Mg1 N4 Ti2 W1 in #194 was studied in GGA-PBEsol, where its density equals 7.77 g cm⁻³, its energy relative to competing phases equals 239 meV/atom and its density of states at the Fermi energy equals 0.74 per eV per atom.
C33 Si31 in #215 was studied in HSEsol, where its density equals 3.28 g cm⁻³ and its energy relative to competing phases equals 49 meV/atom.
TaWOsB in Cmc21 was studied in GGA-PBEsol, where its density equals 17.97 g cm⁻³, its energy relative to competing phases equals 120 meV/atom and its density of states at the Fermi energy equals 0.28 per eV per atom.
Al2 As4 Mg1 Si1 in #82 was studied in r2SCAN+rVV10, where its density equals 3.67 g cm⁻³, its energy relative to competing phases equals 34 meV/atom and its cohesive energy equals 3.77 eV atom⁻¹.
Within r²SCAN, La1 O4 Pt2 in #131 is found to have a density of 9.73 g cm⁻³, a cohesive energy of 5.54 eV atom⁻¹ and a density of states at the Fermi energy of 0.354 per eV per atom.
PtS in P42/mmc was studied in r²SCAN, where its density equals 10.04 g cm⁻³ and its energy relative to competing phases equals -113 meV/atom. As measured, it has a density of 10.04 g/cm³ (298 K).
Be2 Po1 Te1 in #122 was studied in r2SCAN+rVV10, where its density equals 6.23 g cm⁻³, its energy relative to competing phases equals 2 meV/atom and its cohesive energy equals 3.47 eV atom⁻¹.
inverse spinel NiAl2O4 in #74 was studied in r2SCAN+U+rVV10, where its density equals 4.53 g cm⁻³ and its energy relative to competing phases equals 20 meV/atom. Experiment gives NiAl2O4 (cubic, Fd-3m) a density of 4.45 g/cm³ (theoretical density).
W4B3 in C2/m was studied in r²SCAN, where its density equals 15.84 g cm⁻³, its energy relative to competing phases equals 106 meV/atom, its cohesive energy equals 7.43 eV atom⁻¹ and its density of states at the Fermi energy equals 0.45 per eV per atom.
Within r2SCAN+U, Ca2 Cu1 Ni2 O12 V3 in #45 is found to have a density of 4.27 g cm⁻³ and an energy relative to competing phases of 16 meV/atom.
Ge2 Pt3 in #62 was studied in r²SCAN, where its density equals 15.06 g cm⁻³, its energy relative to competing phases equals 5 meV/atom, its cohesive energy equals 5.40 eV atom⁻¹ and its density of states at the Fermi energy equals 0.30 per eV per atom.
ZnSn3O7 in Pmn21 was studied in r²SCAN, where its density equals 6.71 g cm⁻³, its energy relative to competing phases equals 13 meV/atom and its cohesive energy equals 4.64 eV atom⁻¹.